First-principles data

uncovered (111) face of copper, O atom (bonded to C; one of 3 alike) of intact adsorbed Co(CO)3(NO), coverage 1.14 per nm²; r2SCAN on r2SCAN+rVV10 geometries; Bader charge of O (ground state) -1.15 e; Bader charge of O (with the core hole, counting its charge) -0.73 e; adsorbate's gain of Bader electrons with the core hole (which overstates the charge transfer) 0.81; range of the initial-state O 1s shifts over the like atoms (highest less lowest) 0.31 eV